KHgSb (space group P63/mmc), (11-20) surface, 9.6 Å film by PBE => surface energy per unit area 0.26 J m-2